Simulation summary

MgLi2SiS4 (I-42m) by DFT (r2SCAN) -> orientationally averaged effective hole mass (harmonic average) 1.502 m_e, Hill shear modulus 21.26 GPa, aggregate Young's modulus Y (VRH) 55.34 GPa, elastic stiffness constant C11 71.14 GPa, elastic stiffness constant C12 44.91 GPa, elastic stiffness constant C13 34.36 GPa
Ag2CdSiS3Se (Cm) by r2SCAN+rVV10 -> orientationally averaged effective hole mass (harmonic average) 1.008 m_e
orthorhombic CaO4Cl2 (Ccce, #68), 2D sheet, 2-layer-thick film by rVV10 -> orientationally averaged effective hole mass (harmonic average) 4.568 m_e
Gd3YSc4O12 (Pm) by DFT (r2SCAN) -> orientationally averaged effective hole mass (harmonic average) 1.052 m_e, Hill shear modulus 88.71 GPa, aggregate Young's modulus Y (VRH) 228.1 GPa, highest Γ-point phonon frequency of the simulation cell 664.1 cm^-1, largest atomic spin magnetic moment 6.917 Bohr magnetons, energy of mixing ΔE_mix (reference states: GdScO3 and YScO3, both in space group Pnma) 0.437 meV per atom
monoclinic Ga3SeS2 (Cm, #8), 2D sheet, 1 monolayer by rVV10 (remark: doubtful) -> orientationally averaged effective hole mass (harmonic average) 3.401 m_e
Sr3PbO4 (Pm-3m) by WC -> orientationally averaged effective hole mass (harmonic average) 0.168 m_e, Hill shear modulus 58.19 GPa, aggregate Young's modulus Y (VRH) 145.7 GPa, highest Γ-point phonon frequency of the simulation cell 285.8 cm^-1, ν_VRH 0.252, longitudinal acoustic velocity (polycrystalline average) 5.192 km/s
In3Ga2P4Sb (Cm) by r2SCAN+D3(BJ)-ATM -> orientationally averaged effective hole mass (harmonic average) 0.155 m_e
cubic Pb4IrCo3Nb4 (P-43m, #215) by DFT (PBEsol) (remark: doubtful) -> orientationally averaged effective hole mass (harmonic average) 1.310 m_e
monoclinic WSTe (Pm, #6) by WC -> orientationally averaged effective hole mass (harmonic average) 1.434 m_e
trigonal Mg6Ca3Sb2PAs3 (P31m, #157) by DFT (LDA) -> orientationally averaged effective hole mass (harmonic average) 0.226 m_e
orthorhombic MgBaS2 (Pmmn, #59) by mBEEF -> orientationally averaged effective hole mass (harmonic average) 0.700 m_e
monoclinic RhCoAs2S2 (P2_1, #4) by revTPSS (remark: doubtful) -> orientationally averaged effective hole mass (harmonic average) 0.453 m_e
tetragonal Rb2TeCl4I2 (I4/m, #87) by AM05 -> orientationally averaged effective hole mass (harmonic average) 1.462 m_e
Rb2AuCl (R-3m) by DFT (PBEsol) -> orientationally averaged effective hole mass (harmonic average) 2.714 m_e, Hill shear modulus 6.42 GPa, aggregate Young's modulus Y (VRH) 16.63 GPa, elastic stiffness constant C11 21.04 GPa, elastic stiffness constant C12 7.40 GPa
La4H3FCl8 (Imm2) by DFT (r2SCAN) (remark: doubtful) -> orientationally averaged effective hole mass (harmonic average) 4.494 m_e
orthorhombic Sr3SiO (Imma, #74) by DFT (r2SCAN) -> orientationally averaged effective hole mass (harmonic average) 0.138 m_e
monoclinic Zn2Sr4SbP3 (Cm, #8) by DFT (r2SCAN) -> orientationally averaged effective hole mass (harmonic average) 0.430 m_e, energy of mixing ΔE_mix (reference states: Sr2ZnSb2 and Sr2ZnP2, both in space group Ibam) 26.28 meV per atom
triclinic Pt3PdK4Rb2Cs2Te8 (P1, #1) by DFT (PBEsol) -> orientationally averaged effective hole mass (harmonic average) 0.762 m_e, energy of mixing ΔE_mix (reference states: CsRbK2Pt2Te4 and CsRbK2Pd2Te4, both in space group C2) 0.753 meV per atom
rhombohedral LaH2I (R-3m, #166), 2D sheet, 1 monolayer by r2SCAN+D3(BJ) (remark: doubtful: two programs disagree under rVV10) -> orientationally averaged effective hole mass (harmonic average) 2.584 m_e
Y2Cu2O2SeS (Imma) by DFT (PBEsol) -> orientationally averaged effective hole mass (harmonic average) 0.676 m_e, Hill shear modulus 42.21 GPa, aggregate Young's modulus Y (VRH) 110.5 GPa, highest Γ-point phonon frequency of the simulation cell 600.6 cm^-1, energy of mixing ΔE_mix (reference states: YCuOSe and YCuOS, both in space group P4/nmm) 3.832 meV per atom, ν_VRH 0.309
orthorhombic SnCd2Se4 (Fmm2, #42) by DFT (PBEsol) -> orientationally averaged effective hole mass (harmonic average) 0.249 m_e
InSbS (C2/m), sheet, 4 layers by rVV10 -> orientationally averaged effective hole mass (harmonic average) 3.513 m_e
BeCdHgTe3 (Cm) by WC -> orientationally averaged effective hole mass (harmonic average) 0.149 m_e
triclinic Hg2AgLi3Si2Se8 (P1, #1) by DFT (PBEsol) -> orientationally averaged effective hole mass (harmonic average) 0.570 m_e, energy of mixing ΔE_mix (reference states: Li2HgSiSe4 and Ag2HgSiSe4, both in space group Pmn21) -0.572 meV per atom